Computed values

Compound	System	Method	Remark	Result
amorphous Ga-Zn mixed oxide with a molar Ga-to-Zn ratio of 2:1	O atom (bonded to 2 Ga and 1 Zn; 2.56 Å from the defect) at an O vacancy (charge +2; the missing O was bonded to 3 Ga; nearest metals Ga at 2.4 Å, Ga at 2.5 Å, Ga at 2.6 Å, Ga at 2.8 Å and Zn at 3.0 Å)	LAK on r²SCAN geometries	such values missed their lab check; a learned potential made the glass; includes a lasting rearrangement of the glass	¹⁷O quadrupolar coupling constant C_Q 4.88 MHz
TiO$_2$:Al,F (rutile, 1 Al_Ti + 1 F_O in 8 f.u.)	epitaxial (001) film at a biaxial strain of +2%, most stable of the arrangements tested, Cm phase, in the ideal rutile frame with a ≤ b	PBEsol on r²SCAN+rVV10 geometries	not checked against measurements	average oxygen Born charge along a -2.70 e; mean Born effective charge Z*$_{bb}$ of O -2.70 e; mean Born effective charge Z*$_{cc}$ of O -3.36 e; average fluorine Born charge along a -1.49 e; mean Born effective charge Z*$_{bb}$ of F -1.49 e; mean Born effective charge Z*$_{cc}$ of F -1.71 e